## La5Si3 in P6_3/mcm
r²SCAN results
shortest La–Si bond length: 3.08 Å

## NiPd5Cu4 in P4/mmm
r²SCAN results
shortest Ni–Pd bond length: 2.56 Å
shortest Pd–Cu bond length: 2.57 Å

## BiLa3O2 in I4/mmm
r²SCAN results
shortest La–O bond length: 2.44 Å
shortest La–Bi bond length: 3.42 Å

## K2SnAs2O8 in P-3
r²SCAN results
shortest As–O bond length: 1.66 Å
shortest Sn–O bond length: 2.05 Å
shortest K–O bond length: 2.62 Å

## Ca2PtGeSi2 in Fmmm
r²SCAN results
shortest Pt–Si bond length: 2.33 Å
shortest Ge–Si bond length: 2.40 Å
shortest Ca–Si bond length: 3.16 Å
shortest Ca–Ge bond length: 3.22 Å

## Pt12Mn3Sc in P4/mmm
r²SCAN results
shortest Mn–Pt bond length: 2.76 Å
Pt–Pt nearest-neighbor distance: 2.76 Å
shortest Sc–Pt bond length: 2.78 Å

## Mg17La2 in P6_3/mmc
r²SCAN results
Mg–Mg nearest-neighbor distance: 2.95 Å
shortest La–Mg bond length: 3.57 Å

## Cu2MgBa2 in P4/mbm
r²SCAN results
Cu–Cu nearest-neighbor distance: 2.47 Å
shortest Ba–Cu bond length: 3.33 Å
shortest Mg–Cu bond length: 3.38 Å

## Mo2Nb3 in I4/mmm
r²SCAN results
shortest Nb–Mo bond length: 2.76 Å

## Pd2Ge in I4/mmm
r²SCAN results
shortest Pd–Ge bond length: 2.53 Å

## CuAmBr6 in C2/m
r2SCAN+U+rVV10 results
shortest Cu–Br bond length: 2.46 Å
shortest Am–Br bond length: 2.70 Å

## Pt3PdLa2Si4 in P-4m2
r²SCAN results
shortest Pt–Si bond length: 2.46 Å
shortest Pd–Si bond length: 2.50 Å
shortest La–Si bond length: 3.23 Å

## LiCmMo2O8 in I-4
r²SCAN results
shortest Mo–O bond length: 1.78 Å
shortest Cm–O bond length: 2.42 Å
shortest Li–O bond length: 2.42 Å

## Cs4HTeBr in I4mm
r2SCAN+rVV10 results
shortest Cs–H bond length: 2.87 Å
shortest Cs–Te bond length: 3.69 Å
shortest Cs–Br bond length: 3.71 Å

## AlIr5La2B2 in P4/mbm
r²SCAN results
shortest Ir–B bond length: 2.27 Å
shortest Ir–Al bond length: 2.80 Å
shortest La–B bond length: 2.82 Å

## BiAu in Cmcm
r²SCAN results
Au–Au nearest-neighbor distance: 2.91 Å
shortest Au–Bi bond length: 2.92 Å